Q: What does rVV10 give for a 2D sheet of hafnium titanium telluride Hf2TiTe6 in No. 148 (1 monolayer) (remark: doubtful: the k-mesh, or the interpolation on it, may be too coarse)?
A: The density of states within about 0.2 eV of the Fermi level is 0.465 states/eV per atom.

Q: What does r2SCAN+rVV10 give for the (110) surface of MgScIrNi intermetallic in No. 216 (thickness t = 8.8 Å)?
A: The density of states within about 0.2 eV of the Fermi level is 0.411 states/eV per atom.

Task: estimate the mBEEF result for the (001) surface of InSn3Bi intermetallic in No. 11 (thickness t = 8.7 Å).
Answer: density of states within about 0.2 eV of the Fermi level 0.534 states/eV per atom

Task: estimate the r2SCAN result for Sc3RhGa2 intermetallic in No. 123.
Answer: density of states within about 0.2 eV of the Fermi level 0.470 states/eV per atom

Task: estimate the PBEsol+SOC result for a (010)-oriented film of yttrium copper telluride Y2CuTe (roughly 11 angstroms thick, using the ordered phase's crystallographic axes, outermost tellurium atoms replaced by sulfur).
Answer: density of states within about 0.2 eV of the Fermi level 0.748 states/eV per atom

Q: What does r2SCAN+SOC give for the (010) surface of PtPd5 intermetallic in No. 12 (thickness t = 4.1 Å)?
A: The density of states within about 0.2 eV of the Fermi level is 2.337 states/eV per atom.

Task: estimate the HSE06 result for the (11-20) surface of IrRhCoNi intermetallic in No. 160 (thickness t = 5.3 Å).
Answer: density of states within about 0.2 eV of the Fermi level 0.352 states/eV per atom, spin polarisation near the Fermi level -16.39 % and largest spin moment on one atom 2.223 μB

Task: estimate the HSE06 result for the (010) surface of yttrium cobalt silicide Y2CoSi2 in No. 12 (thickness t = 4.1 Å).
Answer: density of states within about 0.2 eV of the Fermi level 0.389 states/eV per atom, spin polarisation near the Fermi level -21.76 % and largest spin moment on one atom 1.768 μB

Q: What does LDA give for the (11-20) surface of SrMgAu2Ge2 in P-3m1 (6.6 Å film)?
A: The density of states within about 0.2 eV of the Fermi level is 0.507 states/eV per atom.

Q: What does PBEsol give for the (11-20) surface of vanadium tungsten tantalum carbide VWTaC3 in No. 156 (thickness t = 9.2 Å)?
A: The density of states within about 0.2 eV of the Fermi level is 0.453 states/eV per atom.

Q: What does r2SCAN give for the (11-20) surface of ordered MnCoSi0.5Ge0.5 in No. 187 (thickness t = 6.0 Å)?
A: The density of states within about 0.2 eV of the Fermi level is 0.706 states/eV per atom, the spin polarisation near the Fermi level is -22.27 % and the largest spin moment on one atom is 3.536 μB.

Task: estimate the LDA result for Sc2SbTe in No. 166.
Answer: density of states within about 0.2 eV of the Fermi level 0.548 states/eV per atom and mean Fermi velocity 4.654 10⁵ m/s

Q: What does r2SCAN give for the (11-20) surface of Ba4Rh2AuZn intermetallic in No. 187 (thickness t = 9.0 Å)?
A: The density of states within about 0.2 eV of the Fermi level is 0.630 states/eV per atom.

Task: estimate the HSE12 result for the (001) surface of LaPb in I41/amd (5.5 Å film).
Answer: density of states within about 0.2 eV of the Fermi level 0.736 states/eV per atom

Q: What does PBEsol give for the (100) surface of Pd4Sn intermetallic in No. 43 (thickness t = 4.8 Å) (remark: doubtful: the cells may differ in a second way, such as a distortion that only some of them made, so their differences needn't come from the stated change)?
A: The density of states within about 0.2 eV of the Fermi level is 0.724 states/eV per atom.

Task: estimate the PBEsol result for the (11-20) surface of ordered Hf0.5Zr0.5N in No. 194 (thickness t = 7.9 Å).
Answer: density of states within about 0.2 eV of the Fermi level 0.380 states/eV per atom

Task: estimate the HSE06 result for the (11-20) surface of palladium gold tin antimonide PdAuSnSb in No. 156 (thickness t = 6.3 Å).
Answer: density of states within about 0.2 eV of the Fermi level 0.492 states/eV per atom

Task: estimate the HSE06 result for a (110)-oriented film of Ti2WRh intermetallic (ca. 9 Å thick, outermost titanium exchanged for chromium).
Answer: density of states within about 0.2 eV of the Fermi level 0.416 states/eV per atom, spin polarisation near the Fermi level 12.24 % and largest spin moment on one atom 3.173 μB

Task: estimate the PBEsol result for the (100) surface of Fe5Ga intermetallic in No. 12 (thickness t = 6.9 Å).
Answer: density of states within about 0.2 eV of the Fermi level 0.933 states/eV per atom, spin polarisation near the Fermi level -35.09 % and largest spin moment on one atom 2.615 μB

Q: What does r2SCAN+SOC give for the titanium tantalum antimonide TiTaSb in No. 139?
A: The density of states within about 0.2 eV of the Fermi level is 0.554 states/eV per atom.

Q: What does LDA give for the zirconium gallium tin carbide Zr4GaSnC2 in No. 187?
A: The density of states within about 0.2 eV of the Fermi level is 0.304 states/eV per atom.

Task: estimate the vdW-DF-cx result for VHf2Se3Te3 in No. 8.
Answer: density of states within about 0.2 eV of the Fermi level 0.522 states/eV per atom, spin polarisation near the Fermi level 69.93 % and largest spin moment on one atom 1.567 μB

Task: estimate the r2SCAN+D3(BJ)-ATM+SOC result for the (10-10) surface of TaW4Mo intermetallic in No. 164 (thickness t = 11.7 Å).
Answer: density of states within about 0.2 eV of the Fermi level 0.594 states/eV per atom

Task: estimate the r2SCAN result for the (11-20) surface of Ba6NiCu in P-31c (7.6 Å film).
Answer: density of states within about 0.2 eV of the Fermi level 1.007 states/eV per atom